DFT results

Calculations on MoReS4 (No. 187) with PET-OMat-S (machine-learned potential) (remark: doubtful: it includes the strain energy of another functional's geometry) yield an E_f of -0.56 eV/atom.
Calculations on Ni2Ga (P63/mmc) with PBE yield an average volume per atom of 11.9 Å³/atom.